First-principles data

AlN(0001) with every outermost Al atom capped, 75% by NH2 and 25% by NH3, reaction N-H* + MoF6 → N-MoF5* + HF, 1.00 nm² surface unit cell | r2SCAN+rVV10 (remark: this method missed its lab check on barriers; a lower path may exist; a proton moves first, over the path's highest saddle; includes a surface proton's move; other bonds change too; the polar slab has an unscreened field) | activation energy from the adsorbed state 0.50 eV
(111)-oriented silicon in which every top surface atom carries one H atom, etch step (*Si)SiH2Cl + HF(g) + H2O(g) → *SiH + H2O(g) + SiH2ClF(g) (HF breaking the last Si-Si back bond, with H2O as the proton's relay), 1.15 nm² supercell | r2SCAN+rVV10 (remark: this method missed its lab check on barriers) | activation barrier relative to the adsorbed reactants 1.04 eV | ΔE‡ measured from the separated reactants 0.31 eV | activation energy of the reverse reaction starting from the adsorbed products 1.82 eV | overall Ea (max. rise from any state to a later one, incl. desorption) 1.04 eV
bare Ru(0001) surface, reaction [C2H3O2]* + TiCl4 → Cl* + [C2H3O2]TiCl3* at a full inhibitor layer of acetic acid (bound by AcOH → C2H3O2* + ½ H2; 7.6 per nm²), 1.57 nm² surface unit cell | r2SCAN+rVV10 (remark: not checked against measurements; the adsorbed precursor is ionized, so this holds only at about one per cell) | activation energy from the adsorbed state 1.86 eV
H-passivated Si(001) (2×1) in which the first atom's dimer partner is one C atom, reaction H* + H* → H2(g) (recombinative desorption) at neighbouring atoms of two dimers in one row (Si-H and Si-H), surface cell area 2.36 nm² | RPBE//r2SCAN+rVV10 (remark: r2SCAN+rVV10 missed its lab check on barriers) | forward activation energy 2.18 eV | reverse reaction barrier relative to the adsorbed product state 0.01 eV | effective energy barrier including the desorption step (largest climb from any state to any later state) 2.18 eV
Si0.5Ge0.5(100)(2×1) with one F per dimer atom, etch step (*Ge)2(*SiF)GeF + HF(g) → (*Ge)2GeF2 + *SiHF (HF breaking the Ge-Si dimer bond), surface unit cell of 1.22 nm² | HSE06-D3(BJ)//r2SCAN+rVV10 (remark: r2SCAN+rVV10 missed its lab check on barriers; one random arrangement of the alloy) | activation barrier relative to the adsorbed state 1.58 eV | energy of the TS referenced to the separated reactants 1.25 eV | reverse barrier 1.89 eV
amorphous HfO2 (6.7 F nm⁻²), etch step *HfF4 + HF(g) → *HfF4-F + H (on 1 O) (HF splitting its H-F bond), seven-coordinate hafnium site, initial bond distances 1.96, 2.03, 2.03 Å to oxygen and 2.16, 2.18, 2.25, 2.43 Å to fluorine, 1.19 nm² cell | RPBE//r2SCAN+rVV10 (remark: not checked against measurements; a barrierless path may exist; a higher saddle may lie on the way; one patch of a glass that a learned potential made; one site of one small amorphous model; the saddle covers only a later part of the step; the surface is metastable, as it has a lower form) | activation barrier relative to the adsorbed state 0.48 eV | energy of the TS referenced to the separated reactants -0.16 eV
germanium (100) surface in the 2×1 reconstruction with one fluorine atom at each end of every dimer, etch step (*Ge)2GeF2 + HF(g) → (*Ge)GeF3 + *GeH (HF breaking the Ge-Ge back bond; once the site has reacted with 1 F2), 1.28 nm² supercell | HSE06-D3(BJ)//r2SCAN+rVV10 (remark: r2SCAN+rVV10 missed its lab check on barriers) | activation barrier relative to the adsorbed reactants 1.81 eV | ΔE‡ measured from the separated reactants 1.37 eV | reverse barrier 1.19 eV
pristine (101) facet of anatase TiO2, etch step (*Cl)2(*O)(*OH)TiCl2 → the surface without it + TiCl4(g) (TiCl4 leaving; once the site has reacted with 4 HCl), surface unit cell of 1.16 nm² | RPBE//r2SCAN+rVV10 (remark: not checked against measurements; the saddle covers only part of the step; the saddle may be that of another motion) | barrier height 0.14 eV | activation energy of the reverse reaction, measured from the adsorbed products -0.04 eV | overall activation barrier including product desorption (maximum energy increase from any state to a subsequent one) 0.18 eV